Computed values

* C [Fd-3m], pair made of a substitutional B atom and a substitutional Ge atom (B_C–Ge_C), charge 0, spin 1/2, about C3v symmetry, nucleus: C with 4 C at 1.52 to 1.56 Å, 4.23 Å from the atom with the most spin, mean of 3 alike: hybrid DFT (HSE06) smallest-magnitude principal value of the ¹³C hyperfine tensor 3.98 MHz, intermediate-magnitude principal value of the ¹³C hyperfine tensor 4.12 MHz, A(¹³C) principal value (largest in magnitude) 11.4 MHz, core contribution to A_iso(¹³C) -2.34 MHz